At the LAK level, substitutional N on the O site in the TiN(001)/m-ZrO2(010)/TiN(001) metal–insulator–metal stack (3.4 Å from the electrode's outer plane at interface 1, in the monoclinic ZrO2, at a site bonded to 1 Ti + 2 Zr, 9.2×10¹³ per cm²) (remark: one site in one model; the defect moves or rebonds away from this site; another form of the defect shifts it differently; includes a wider rearrangement of the stack; only its sign was checked against measurements) shows a shift of the electron barrier (positive if the effective work function rises) of 0.33 eV.